DFT results

crystal & space group & case & theory & remark & result \\
\hline
otherwise H-covered Si(001) with a (2×1) reconstruction & - & reaction SnH3* → SnH* + H2(g) (elimination from an adsorbed fragment; the group's H leaves with one of its own H atoms) at the two atoms of one dimer (Ge-SnH3 and Ge-H), 2.36 nm² cell & HSE06-D3(BJ)//r2SCAN+rVV10 & not checked against measurements; a higher saddle may lie on the way; the surface rearranged as it relaxed & activation energy 1.40 eV; E_a,rev (from adsorbed products) 0.85 eV \\
clean monoclinic HfO2(-111) slab & - & surface Hf atom (bonded to 6 O, and to O of the adsorbate; 1.3 Å below the adsorbate-free surface's top heavy atom) beside intact adsorbed EtOH, coverage 0.76 per nm² & r2SCAN on r2SCAN+rVV10 geometries & - & Bader atomic charge q(Hf) in the electronic ground state 2.65 e; Bader charge on Hf in the core-hole state, including the charge of the hole 2.79 e \\
ZB Al0.67Sc0.33N with O at 6.25% of the anion sites and charge-balancing vacancies at 2.08% of the cation sites & - & stress-free, one quasi-random Al31Sc16N45O3 cell & r2SCAN+rVV10 & - & Bader charge of Al (average) 2.49 e; Bader charge of Sc (average) 1.87 e; Bader charge of N (average) -2.27 e; Bader charge of O (average) -1.69 e \\
ordered Hf0.5Zr0.5O2 & #7 & hafnium monovacancy (V_{Hf}), polar orthorhombic phase, Hf and Zr in alternate (001) planes, charge -1, spin 1/2, about C1 symmetry, nucleus: O with 1 O at 1.32 Å, 1 Hf at 2.26 Å and 1 Zr at 2.42 Å, 1.32 Å from the atom with the most spin & HSE06 & the state is in doubt & isotropic ¹⁷O hyperfine constant A_iso -38.3 MHz; b(¹⁷O) in A∥ = a + 2b -59.6 MHz; C_Q(¹⁷O) -14.3 MHz; asymmetry parameter of the electric-field-gradient (EFG) tensor 0.72; Voronoi spin population of the atom 0.331 electrons; spin-up minus spin-down s occupation in the atom's PAW sphere 0.006 electrons \\
interstitial H at the coincidence interface of B20 CoSi(001) with two sheets of graphene & - & one solute atom per 0.77 nm², matched at 4:15 surface cells, rotated by 15°, graphene strained by 0.8% and -3% & r2SCAN+rVV10 & the same calculation in r2SCAN missed its lab check; an idealized interface, with no sites tried inside the graphene; may not be fully relaxed; the host has moments that may be an artifact; the interface was relaxed in a higher electronic state & free-surface minus interface segregation energy per solute atom (Rice-Wang, negative = embrittling), with the solute on the CoSi fracture surface -0.21 eV; ΔW_sep (solute on the CoSi fracture surface) -0.04 J m⁻² \\
amorphous In-Zn oxide (In:Zn = 1:5) & - & Zn atom (bonded to 5 O; 2.73 Å from the defect) at interstitial H (charge +1; as a hydroxyl; nearest metals Zn at 2.4 Å, Zn at 2.4 Å, Zn at 2.6 Å, Zn at 2.7 Å and Zn at 2.7 Å) & r2SCAN & not checked against measurements; a learned potential made the glass; without the cell's charged background, about 0.2 eV higher per unit of positive charge; with the core hole its sign may differ & Zn 1s XPS binding energy shift (initial-state approximation) referenced to the mean of all Zn sites in the defect-free film -0.21 eV; defect-induced initial-state shift in the Zn 1s binding energy of the same atom 0.29 eV \\
amorphous SiBCN with 8 at.% H (Si28B24N54C8H10 model) & - & one CO molecule, at one cell's bottleneck, in a ring of 7 Si, 2 B and 9 N atoms, centred 1.65 Å from the nearest atom of the undisturbed glass, closest contact C to H 1.93 Å & r2SCAN+rVV10 & the glass is a bond-switching model; for the intact gas, which may also react with the glass & hopping distance for the barrier crossing 6.6 Å; largest shift in position of a glass atom from before to after the hop 0.2 Å; single-hop migration barrier from the shallower site (coarser settings) 0.89 eV; barrier height of that single hop above the lower of its two minima, at coarser numerical settings 0.93 eV \\
bare W(110) & - & reaction Ru(tmm)(CO)3 → C7H5O3Ru* + H* (by C-H scission; Ru(tmm)(CO)3 = tricarbonyl(trimethylenemethane)ruthenium) at a full inhibitor layer of ethanol (bound by EtOH → C2H5O* + ½ H2; 6.7 per nm²), 1.48 nm² cell, gas at 10 Pa & transition-state theory on optB88-vdW//r2SCAN+rVV10 & not checked against measurements; from a constrained structure, not a true saddle; the inhibitors move aside, over an unknown barrier; the top may be a constrained point on the way into the layer; with estimated vibrations & k_B T² d ln k/dT for the reaction from the adsorbed state at 250 °C 3.71 eV; base-10 logarithm of the unimolecular rate constant from the adsorbed state in s⁻¹ at 250 °C -25.9; log10 of the reverse rate constant in s⁻¹ at 250 °C -5.1; log10 of the fraction of impinging molecules that react at 250 °C -39.5 \\
near-interface C dangling bond (three C–Si back bonds) in model 3 of polar-face 4H-SiC/SiO2 after F addition & - & 0.9 Å into the 4H-SiC from interface 2, the C face, (000-1), of 4H-SiC against SiO2 & r2SCAN & one site in one model; the site was built around H, so may be tight; a lower structure may be missing; not checked against measurements & reaction energy ΔE for passivation with F2 molecules as the atom reservoir (ΔE < 0 if exothermic, E_F at midgap in 4H-SiC) -3.08 eV; passivation reaction energy (negative if exothermic) from HF, releasing 1/2 H2 (Fermi level at mid-gap of 4H-SiC) -0.27 eV \\
gaseous MoH(CO)5⁻ & - & singlet, anion of: pentacarbonylhydridomolybdenum & ωB97X-D3(BJ) & - & Mo Hirshfeld charge 0.08 e; H Hirshfeld charge -0.17 e; algebraically smallest Hirshfeld charge of an individual carbon monoxide ligand -0.26 e; maximum Hirshfeld partial charge among the CO ligands -0.17 e \\
the 180° domain wall on (110) in tetragonal KNbO3 & - & at -3% biaxial strain across the polar axis & r2SCAN+rVV10 & not checked against measurements & calculated E_gap (of a single domain, on the supercell's k-mesh) 2.20 eV; calculated E_gap (with the walls, on the supercell's k-mesh) 2.18 eV; valence band edge relative to the single-domain value 0.01 eV; CBO relative to a single domain -0.01 eV \\
boron replacing one aluminum atom in the outermost layer of the (110) surface of CoAl terminated by aluminum and cobalt & - & - & RPBE on rescaled rev-vdW-DF2 geometries & the same calculation in rev-vdW-DF2 missed its lab check on pure metals & B-on-Al defect formation energy E_f (chemical potentials: gas-phase BH3 − 3/2 H2 for B, elemental solid for Al) 0.85 eV; segregation energy ΔE_seg referenced to a like site 4.1 Å beneath the surface (negative values favour this site) -0.24 eV \\
the reaction CH3CH(CH3)OH* → CH3CH(CH3)O* + H* on Si-terminated C54-TiSi2(111) & - & - & RPBE//rev-vdW-DF2 & - & activation energy (E_a) relative to the adsorbed reactant state 0.55 eV; E_TS − E(gas-phase reactant) 0.61 eV \\
amorphous In-Ga-Zn oxide (In:Ga:Zn = 2:1:1) & - & In atom (bonded to 5 O; 3.88 Å from the defect) at an O vacancy (charge 0; the missing O was bonded to 3 In and 1 Ga; nearest metals In at 1.5 Å, In at 1.9 Å, Ga at 2.4 Å, In at 2.8 Å and Zn at 3.2 Å) & r2SCAN & such values missed their lab check, which had only other elements; a learned potential made the glass; includes a lasting rearrangement of the glass & ¹¹⁵In quadrupolar coupling constant C_Q 218 MHz; EFG tensor asymmetry 0.42 \\
polar orthorhombic (Pca21) HfO2 with Mo on 6.25% of the cation sites and compensating vacancies on 3.12% of the cation sites & - & stress-free, one quasi-random Hf29Mo2O64 cell, single domain, axis 1 the long one and 3 along the polarization as counted from fluorite & PBEsol & not checked against measurements & e33 piezoelectric coefficient -1.50 C m⁻²; e31 piezoelectric coefficient -2.25 C m⁻²; e32 piezoelectric coefficient -1.60 C m⁻²; e15 piezoelectric coefficient -0.31 C m⁻²; e24 piezoelectric coefficient 0.58 C m⁻² \\
GaAs & F-43m & intrinsic stacking fault on (111), under 3% tensile strain along the plane's normal, counting the work against that constant stress & r2SCAN & not checked against measurements & fault energy per unit area 40.2 mJ/m² \\
SiHI2 adsorbed on Si-terminated tetragonal MoSi2(112) precovered with 19.4 Mo per nm² & - & 1.24 nm² cell & r2SCAN+rVV10//rev-vdW-DF2 & the same calculation in rev-vdW-DF2 missed its lab check on clean surfaces; an adsorbed state may be short-lived & formation energy E_f with respect to gaseous HI, SiH4 and H2 -5.05 eV \\
gaseous Ru(CO)3(NCMe) & - & name: (acetonitrile)tricarbonylruthenium & PBE0-D3(BJ)//ωB97X-D3(BJ) & not checked against measurements & vertical ionization energy 7.34 eV; AIE 6.52 eV; vertical electron affinity 0.50 eV; adiabatic electron affinity 0.78 eV; anion VDE 1.34 eV \\
Ru adatom on a free-standing 1T-SnS2 monolayer with a nearest-neighbour S divacancy across the layer, one vacancy in the top and one in the bottom face & - & where it lands & r2SCAN+rVV10 & this method missed its lab check & atom–sheet distance, measured from the sheet's mid-plane 1.00 Å \\
interstitial O in amorphous In-Ga-O with an In/Ga atomic ratio of 3/1 & - & at a site where it rests at charge 0 as a peroxide ion, with O bonded to In at 2.12 Å, In at 2.13 Å, In at 2.63 Å, and O bonded to In at 2.16 Å, In at 2.41 Å, In at 2.54 Å, Fermi level at the conduction band minimum, against ½O2 & HISS & a learned potential made the glass; not checked against measurements, and a related check on crystals missed; one site in one model & charged-state formation energy (q = 0) 0.72 eV; charged-state formation energy (q = -2) -1.13 eV \\
Ta at the coincidence interface of Cu(111) with Ru(0001) & - & one solute atom per 0.72 nm², matched at 13:12 surface cells, rotated by 16.1°, Ru strained by -2.7% and -2.7% & r2SCAN & this method missed its lab check; an idealized interface, with no sites tried inside the Ru; the conductor would break within itself first & change in ideal work of separation per segregant atom, Rice-Wang thermodynamic model, segregant on the Cu fracture surface (negative if embrittling) 1.00 eV; change in work of separation per unit area (solute on the Cu fracture surface) 0.22 J m⁻² \\
gaseous Sb(SH)3⁻ & - & doublet, anion of: tris(sulfanyl)antimony & ωB97X-D3(BJ) & - & Sb Hirshfeld charge 0.08 e; least positive Hirshfeld charge on one sulfanyl ligand -0.44 e; most positive Hirshfeld charge on one sulfanyl ligand -0.22 e; Sb Hirshfeld spin population 0.76; lowest Hirshfeld spin population on one sulfanyl ligand 0.07; highest Hirshfeld spin population on one sulfanyl ligand 0.09 \\
Ba-doped antipolar orthorhombic Pbca Hf0.5Zr0.5O2 with 3.12% Ba on the cation sites and 1.56% charge-compensating O vacancies on the O sites & - & stress-free, one quasi-random Zr16Hf15BaO63 cell & r2SCAN+rVV10 & not checked against measurements & E − E_Pca2_1 -17.1 meV per formula unit \\
non-crystalline In–Ga–Zn oxide with [In]:[Ga]:[Zn] = 2:1:2 & - & In atom (neighbours O at 2.00, 2.05, 2.08 and 2.10 Å; nearest metal Ga at 3.39 Å; 3.41 Å from the defect) at interstitial H (charge 0; as H on metal; nearest metals Zn at 1.7 Å, Ga at 3.0 Å, Zn at 3.4 Å, In at 3.4 Å and In at 3.5 Å) & LAK on r2SCAN geometries & a learned potential made the glass; the structure isn't a minimum in HSE06; this form is never the stable one in HSE06 & s-like net spin within the atom's PAW radius -0.001 electrons; p-electron spin moment of the atom within its PAW sphere -0.001 electrons; spin-up minus spin-down d occupation in the atom's PAW sphere 0.000 electrons \\
isolated TiO2(101) slab of 4 cation layers cleaved from bulk anatase (I41/amd) & - & at -2% biaxial strain, bare & r2SCAN+rVV10 & not checked against measurements & surface energy σ (mean of both faces, relative to the equally strained crystal) 0.84 J m⁻²; abs(E_vac(top face) − E_vac(bottom face)) 0.01 eV \\
gas-phase ion-pair formation e⁻ + SiMe2(OtBu) → SiMe2⁻ + OtBu⁺ (rearranged) + e⁻ & - & - & r2SCAN-D4//ωB97X-D3(BJ) & not checked against measurements & E_th (thermochemical, 0 K) 9.19 eV \\
gas-phase dissociation SnMe3(CH2Ph)⁻ → SnMe3⁻ + CH2Ph & - & - & ωB97M-V//ωB97X-D3(BJ) & not checked against measurements; the ion is at best metastable & dissociation energy at 0 K 0.53 eV \\
gaseous LaH2(NH2) & - & name: amidodihydridolanthanum & CCSD(T)//ωB97X-D3(BJ) & not checked against measurements & vertical ionization energy 8.53 eV; ionization energy (adiabatic, cation rearranged) 6.43 eV; vertical electron affinity 0.51 eV; adiabatic electron affinity 0.64 eV; anion VDE 0.71 eV \\
SiH3-SnH3 + HO2⁻ reaction in aqueous solution (Si–Sn bond oxidation, SiGeSn cluster model) & - & 3 further explicit waters, etchant at 1 mol/L, multistep oxidation & r2SCAN-D4/SMD//B3LYP-D4 & this method missed its lab check & ΔG(separated reactants → reactant complex) at 25 °C 18.2 kJ mol⁻¹; Gibbs free energy change at 25 °C from the separated reactants to transition state 1 (Si-O bond-forming step) 30.7 kJ mol⁻¹; free energy ΔG of the reaction intermediate referenced to infinitely separated reactants (adduct, 25 °C) 14.5 kJ mol⁻¹; ΔG‡ of TS2 measured from the separated reactants at 25 °C (Sn–O formation with Si–Sn and O–O scission and H transfer) 11.3 kJ mol⁻¹; product-complex free energy at 25 °C, referenced to the free reactants -405.4 kJ mol⁻¹ \\
pristine (100) surface of TiN & - & tricarbonyl(cycloheptatriene)molybdenum adsorbed on a full inhibitor layer of butylphosphonic acid (bound by BuPO3H2 → PC4H10O3* + ½ H2; 5.6 per nm²), 1.78 nm² cell & r2SCAN+rVV10 & not checked against measurements & molecular adsorption energy, E(surface + molecule) − E(surface) − E(molecule) -0.43 eV \\
OH-terminated amorphous Al2O3 (7.2 OH nm⁻²) & - & reaction O-H* + AlMe2(OiPr) → O-AlMe2* + iPrOH (AlMe2(OiPr) = isopropoxodimethylaluminium) at a full inhibitor layer of aniline (bound by aniline + OH* → C6H6N* + H2O; 4.5 per nm²), 1.11 nm² cell, gas at 10 Pa & transition-state theory on ωB97M-V//r2SCAN+rVV10 & not checked against measurements; a higher saddle may lie on the way; one patch of a glass that a learned potential made; the slab has a lower form; with estimated vibrations & log10(r_net / s⁻¹) per site at 150 °C, competing reactions neglected -26.2; log10(r_net / s⁻¹) per site at 250 °C, competing reactions neglected -21.7; log10(r_net / s⁻¹) per site at 350 °C, competing reactions neglected -18.6 \\
ZnO in the NaCl (B1) structure containing 50% cadmium on the metal sites & - & stress-free, one quasi-random Zn24Cd24O48 cell & PBEsol & the same calculation in r2SCAN+rVV10 missed its lab check; an electronic state is unsure & energy referenced to the wurtzite polymorph 106.1 meV per formula unit \\